Computed values

Within DFT-r2SCAN, sulfur trapped by the aluminum vacancy in AlRu (space group Pm3̄m) (S with 8 Ru and 6 Al neighbors, incl. vacancy formation, μ_S from H₂S with H₂ released, μ_Al from pure Al) (remark: not checked against measurements) is found to have a solution energy (without zero-point energy) of 1.65 eV and a solution energy (with zero-point energy) of 1.55 eV.
Within DFT-HSE06, a Zr vacancy defect (Vac_Zr) in monoclinic ZrO₂ (space group P2₁/c) (charge -3, spin 1/2, about C1 symmetry, nucleus: Zr with 7 O at 1.96 to 2.32 Å, 4.68 Å from the atom with the most spin) (remark: this charge is never the stable one; the isotropic part is numerically unsure by about 3 MHz; the isotropic part lacks core polarization) is found to have a principal ⁹¹Zr hyperfine value (smallest in size) of -1.16 MHz, a principal ⁹¹Zr hyperfine value (middle in size) of -1.20 MHz and a principal ⁹¹Zr hyperfine value (largest in size) of -2.15 MHz.
An O atom (bonded to 3 In; 3.03 Å from the defect) at interstitial H (charge -1; as H on metal; nearest metals Zn at 1.6 Å, In at 2.1 Å, In at 2.9 Å, In at 3.0 Å and In at 3.1 Å) in amorphous In-Ga-Zn oxide (In:Ga:Zn = 4:2:3) was studied in DFT-r2SCAN (remark: such values missed their lab check; a learned potential made the glass; usually not the lowest form at this charge), where its quadrupole coupling C_Q of ¹⁷O equals 3.59 MHz and its field-gradient asymmetry η equals 0.48.
Within DFT-r2SCAN, diffusion of interstitial C in Al₃Ti (space group I4/mmm) (highest saddle point along the three-dimensional migration path, C adjacent to 1 Ti and 3 Al) is found to have a Bader charge of C of -2.55 e and a Bader volume of C of 16.6 Å³.
Tetrakis(dimethylamido)hafnium adsorbed on a full inhibitor layer of butylamine (bound by BuNH2 → C4H11N*; 1.7 per nm²) on amorphous Si3N4 with 4.3 NH2 and 4.3 NH per nm² (1.16 nm² cell) was studied in transition-state theory on HSE06-D3(BJ)//r²SCAN+rVV10 (remark: not checked against measurements; one patch of a glass that a learned potential made; the reference layer relaxed to a lower form; the slab has a lower form; with estimated vibrations), where its Arrhenius activation energy of molecular desorption (250 °C) equals 1.16 eV, its log10 of the rate constant of molecular desorption in s⁻¹ (150 °C) equals 10.2 and its log10 of the rate constant of molecular desorption in s⁻¹ (250 °C) equals 12.8.
an isolated pair of neutral Ne and Cd atoms (lowest electronic state found, relative to the separate atoms) was studied in scalar-relativistic LDA (remark: not checked against measurements), where its interaction energy (1.8 Å apart) equals 2.565 eV, its interaction energy (2 Å apart) equals 1.160 eV, its interaction energy (2.2 Å apart) equals 0.523 eV, its interaction energy (2.4 Å apart) equals 0.222 eV, its interaction energy (2.6 Å apart) equals 0.078 eV and its interaction energy (2.8 Å apart) equals 0.011 eV.
Sn-doped GaN (P63mc, 2.08% of Ga sites substituted, 9.2×10²⁰ cm⁻³) (neutral dopants arranged periodically, fixed undoped r2SCAN cell, without spin-orbit interaction) was studied in HSE06 on r²SCAN geometries (remark: not checked against measurements), where its dopant scattering potential for electrons (rms matrix element times cell volume, between states 0.61 Å⁻¹ apart and 1.21 eV from the band edge) equals 170 eV Å³.
the Cu adatom on Al-terminated D513 Cu2Al3(0001) (surface atoms repositioned to the most stable arrangement identified in the cell of the ideal termination) was studied in DFT-r2SCAN (remark: this method missed its lab check on pure metals' adatoms; this form of the face wouldn't be stable in equilibrium), where its migration barrier equals 1.24 eV.
Si(OEt)4 adsorbed on α-quartz SiO2(0001) with 9.7 geminal silanols per nm² (adsorbed without dissociation, 0.70/nm²) was studied in ωB97M-V//r²SCAN+rVV10 (remark: the same calculation in r2SCAN+rVV10 missed its lab check), where its adsorption energy (negative if bound) equals -0.88 eV.
Within ωB97X-D3(BJ), gaseous LuF2 (name: lutetium difluoride) is found to have a harmonic wavenumber (mode 1 of 3 in ascending order) of 121 cm-1, a harmonic wavenumber (mode 2 of 3 in ascending order) of 577 cm-1 and a harmonic wavenumber (mode 3 of 3 in ascending order) of 600 cm-1.
Within DFT-r2SCAN, a Ga atom (bonded to 4 O; 2.84 Å from the defect) at an O vacancy (charge +2; the missing O was bonded to 2 In, 1 Ga and 1 Zn; nearest metals Zn at 2.5 Å, In at 2.8 Å, Ga at 2.8 Å, In at 3.3 Å and In at 3.5 Å) in amorphous In-Ga-Zn oxide (In:Ga:Zn = 3:2:1) (remark: not checked against measurements; a learned potential made the glass; includes a lasting rearrangement of the glass; without the cell's charged background, about 0.2 eV higher per unit of positive charge; with the core hole its sign may differ) is found to have an initial-state Ga 1s binding-energy shift (relative to its element's mean in the defect-free film) of 0.44 eV and an initial-state Ga 1s binding-energy shift (relative to the same atom without the defect) of 0.51 eV.
A Hf atom (bonded to 5 O at 2.03 to 2.49 Å and 1 W at 3.23 Å; 2.7 Å into the monoclinic HfO2(010) from the electrode's outer plane) in a stack of monoclinic HfO2(010) between W(110) electrodes was studied in r²SCAN ΔSCF (remark: atoms' shifts narrowly missed their lab check; one small model of the interface; a final state screened by an electron from the metal, up to 1 eV under the poorly screened one; the oxide's binding energies are probably too high), where its difference of the Hf 4f binding energy from that of gaseous HfF4 (the solid's counted from the Fermi level, and the gas's from the vacuum level) equals -9.22 eV.
Within HISS, nitrogen incorporated in place of oxygen in a low-density amorphous InGaZnO₄ network (mass density 4.75 g/cm³) (remark: a learned potential made the glass; not checked against measurements, and a related check on crystals missed; the sites that gave a value needn't be typical) is found to have a standard deviation over sites of the reaction energy of filling the O vacancy (from ½N2, charge +2 when empty and -1 when filled, Fermi level at the conduction band minimum) of 0.62 eV.
Yb-doped monoclinic HfO₂ (P21/c) with Yb on 12.5% of cation sites and charge-compensating vacancies on 3.12% of O sites (σ = 0, single SQS configuration, Hf₂₈Yb₄O₆₂) was studied in DFT-PBEsol (remark: not checked against measurements), where its shortest edge of the pseudocubic cell equals 5.150 Å, its middle edge of the pseudocubic cell equals 5.183 Å and its longest edge of the pseudocubic cell equals 5.305 Å.
Within r²SCAN-D4/SMD//B3LYP-D4 with no outer waters, the reaction [Zr(O₂)(OH)₂(H₂O)₂] + H₂O₂ ⇌ [Zr(O₂)₂(H₂O)₄] in aqueous solution (ligand, in any protonation state: peroxide) (remark: not checked against measurements, and ωB97M-V/SMD's mean absolute error on binding constants is 8.1 log units) is found to have a log10 of the equilibrium constant at 25 °C of 2.4.
a coherent epitaxial Fe layer on clean TaC(100) was studied in r²SCAN+rVV10 (remark: this method missed its lab check on wetting), where its energy per atom to add monolayer 1 from the unstrained bulk metal (negative if it wets) equals 0.95 eV, its energy per atom to add monolayer 2 from the unstrained bulk metal equals -0.46 eV, its energy per atom to add monolayer 3 from the unstrained bulk metal equals 0.20 eV, its change in surface energy from the first monolayer, against the bulk metal equals 1.54 J/m² and its binding energy per atom of the first monolayer against free atoms (positive if bound) equals 3.93 eV.
Within DFT-r2SCAN, an O atom (bonded to 2 In and 1 Ga; 2.42 Å from the defect) at an O vacancy holding one H (charge +1; as H on metal; the missing O was bonded to 1 In and 2 Ga; nearest metals Ga at 1.9 Å, In at 2.0 Å, Ga at 2.9 Å, In at 3.1 Å and Zn at 3.3 Å) in amorphous InGaZnO_x (In/Ga/Zn molar ratio 1/2/1) (remark: such values missed their lab check; a learned potential made the glass; includes a lasting rearrangement of the glass) is found to have a quadrupole coupling C_Q of ¹⁷O of -4.04 MHz and a field-gradient asymmetry η of 0.86.
the aqueous cleavage of the Si-O bond of Si(CH(CH3)2)(OH)2-OSiH3 (a cluster model of a low-k film or a silane's monolayer) by acid hydrolysis with H3O⁺ (plus 3 explicit H2O, etchant conc. 1 M, proceeding associatively) was studied in LC-ωPBE-D3(BJ)/SMD//B3LYP-D4 (remark: this method missed its lab check; probably too high, as the hydronium must stay beside the bond), where its Gibbs energy barrier at 25 °C (largest rise from the reactants or any minimum reached first) equals 97.0 kJ/mol and its log10 of the Eyring rate per bond in s⁻¹ (25 °C, 1 mol/L of etchant) equals -4.2.
Within ωB97M-V//ωB97X-D3(BJ), gaseous InMe(SiCl3) (name: methyl(trichlorosilyl)indium) (remark: not checked against measurements) is found to have an adiabatic ionization energy of 6.32 eV.
the formation of [Sr(NH₂OH)(H₂O)₇]²⁺ from [Sr(H₂O)₉]²⁺ and NH₂OH with release of 2 H₂O in aqueous solution (ligand, in any protonation state: hydroxylamine) was studied in LC-ωPBE-D3(BJ)/SMD//B3LYP-D4 with no outer waters (remark: the same calculation in ωB97M-V/SMD missed its lab check; the method's mean absolute error on like measurements is 8.8 log units), where its log10 of the binding constant at 25 °C equals 0.8.
Within r²SCAN+rVV10, the reaction Al(CH3)2* + F* + Al(CH3)3(g) → Al(CH3)3* + AlF(CH3)2(g) at a top Al atom (originally bonded to 3 F and 3 O) on fluorinated α-Al₂O₃(0001) with 10.2 F/nm² (1.37 nm² cell of a rebuilt version of the surface) (remark: not checked against measurements; a state may be metastable; the starting site has a lower form; the surface has many rebuilt forms, and lower ones may exist) is found to have a reaction energy of the ligand's uptake of 0.07 eV.
An O atom (bonded to 1 In, 1 Ga and 2 Zn; 3.71 Å from the defect) at an O vacancy holding one H (charge +1; as H on metal; the missing O was bonded to 1 In, 1 Ga and 2 Zn; nearest metals Ga at 1.8 Å, Zn at 1.9 Å, In at 2.4 Å, Zn at 2.6 Å and Ga at 3.6 Å) in amorphous In-Ga-Zn oxide (In:Ga:Zn = 1:3:2) was studied in DFT-r2SCAN (remark: such values missed their lab check; a learned potential made the glass), where its quadrupole coupling C_Q of ¹⁷O equals -2.75 MHz and its field-gradient asymmetry η equals 0.70.
Within ωB97M-V/SMD//B3LYP-D4, the aqueous cleavage of the Ge-Si bond of GeH(SiH3)(OH)-SiH3 (a cluster model of SiGe) by water (3 further explicit waters, in pure water, an alternative to the lowest path found, direct path with no adduct) (remark: this method missed its lab check; rough, as a constrained structure stands in for a saddle; ωB97M-V's barriers for Ge and SiGe are far above those from measured etch rates) is found to have a Gibbs energy barrier at 25 °C (largest rise from the reactants or any minimum reached first) of 169.0 kJ/mol.
an isolated neutral Te–Xe atom pair (lowest electronic state found, relative to the separated-atom limit) was studied in scalar-relativistic ωB97M-V (remark: not checked against measurements), where its interaction energy (0.35 Å apart) equals 10052.1 eV, its interaction energy (0.4 Å apart) equals 7054.0 eV, its interaction energy (0.45 Å apart) equals 5070.2 eV, its interaction energy (0.5 Å apart) equals 3745.5 eV, its interaction energy (0.6 Å apart) equals 2096.0 eV and its interaction energy (0.7 Å apart) equals 1256.5 eV.
cyclo[CH(SiI2)CHCHCHCH] adsorbed on Si-terminated C49-TiSi2(021) (axes a < c < b) was studied in rev-vdW-DF2 (remark: some starts fell apart, so it may be short-lived), where its shortest bond from adsorbate Si to surface Ti equals 2.65 Å, its shortest bond from adsorbate Si to surface Si equals 2.90 Å, its shortest bond from adsorbate I to surface Ti equals 3.08 Å, its shortest bond from adsorbate C to surface Si equals 1.97 Å, its longest I-Si bond length within the adsorbate equals 2.69 Å and its Si-C bond length within the adsorbate equals 1.93 Å.
the RhAl(110) slab with one Pt atom substituted at the Rh site 0.2 Å below its Al/Rh-terminated surface was studied in RPBE on rescaled rev-vdW-DF2 geometries (remark: the same calculation in rev-vdW-DF2 missed its lab check on pure metals), where its substitution energy (Pt taken from solid Pt, Rh returned to solid Rh) equals -0.44 eV and its segregation energy (from the like site 4.3 Å deep, negative if this site is favored) equals -0.72 eV.
Within r²SCAN+rVV10, layered hexagonal AlN doped with 16.7 cat% Lu, held flat (σ = 0, single SQS configuration, Al₄₀Lu₈N₄₈) is found to have an effective coordination number of Al of 4.4, a mean bond length of Al of 1.962 Å, an effective coordination number of Lu of 4.9, a mean bond length of Lu of 2.167 Å, an effective coordination number of N of 4.3 and a mean bond length of N of 1.984 Å.
Within RPBE on rescaled rev-vdW-DF2 geometries, C in place of one Ru atom 4.4 Å below the Ru(10-11) surface (C relaxes off the site) (remark: the same calculation in rev-vdW-DF2 missed its lab check on pure metals) is found to have a substitution energy (C taken from gaseous CH4 minus 2 H2, Ru returned to solid Ru) of 4.65 eV.
the WSi₂ film grown by thermal ALD from sequential W(CO)₆ and SiH₃N(CH₃)₂ exposures, in that order, on Si-terminated tetragonal-phase WSi₂(112) (doses: 10 Pa for 2 s then 100 Pa for 10 s, with 5 s purges) was studied in a mean-field microkinetic model on r²SCAN+rVV10//rev-vdW-DF2 (worse than guessing on published processes) (remark: this model missed its lab check; growth from the precursor alone may be false; the model has no sink for the precursor's carbon, so any that stays limits growth; saturation is unsure, as dense layers rebuild the surface; unlimited, CVD-like growth from an endless supply of gas, with solid SiC favoured), where its net Si growth per cycle (300 °C) equals 2.3 atoms/nm² and its net W growth per cycle (300 °C) equals 1.2 atoms/nm².
The complex formed by a Ga vacancy defect and a N vacancy defect (Vac_Ga–Vac_N) in hexagonal GaN (charge +1, spin 1/2, about C1 symmetry, nucleus: Ga with 4 N at 1.93 to 1.95 Å, 1.93 Å from the atom with the most spin) was studied in DD-PBE0 on HSE06 geometries, where its quadrupole coupling eQVzz/h of ⁶⁹Ga equals 7.95 MHz and its net spin on the atom (in its Voronoi cell) equals -0.001 electrons.
B atoms randomly occupying interstitial sites in W (space group Im3̄m) (c = 6.0/100 per lattice site) was studied in r²SCAN on PBEsol geometries, where its rough share of the projected density of states at the Fermi level (on W) equals 99 % and its rough share of the projected density of states at the Fermi level (on B) equals 1 %.
An O atom (bonded to 3 In and 1 Zn; 3.27 Å from the defect) at an O vacancy holding two H (charge +2; as one H on metal and a hydroxyl; the missing O was bonded to 2 In, 1 Ga and 1 Zn; nearest metals In at 2.1 Å, Zn at 2.2 Å, In at 2.2 Å, Ga at 2.4 Å and Ga at 3.7 Å) in amorphous InGaZnO_x (In/Ga/Zn molar ratio 10/1/1) was studied in LAK on r²SCAN geometries (remark: such values missed their lab check; a learned potential made the glass), where its quadrupole coupling C_Q of ¹⁷O equals -1.72 MHz.